{"formula": "thermal ALD of HfSi onto the Si-terminated HfSi(210) substrate (b < c < a axis convention) with an Hf(N(CH3)2)4 → SiCl4 → H2 cycle", "case": "doses: 10 Pa for 2 s then 100 Pa for 10 s then 100 Pa for 10 s, with 5 s purges", "xc": "a mean-field microkinetic model on optB88-vdW//rev-vdW-DF2 (worse than guessing on published processes)", "remark": "this model missed its lab check; growth from the precursor alone may be false; the model has no sink for the precursor's carbon, so any that stays limits growth; saturation is unsure, as dense layers rebuild the surface; self-limited growth, off the film's composition", "net Hf growth per cycle (400 °C) [atoms/nm²]": 4.7, "net Si growth per cycle (400 °C) [atoms/nm²]": 2.5}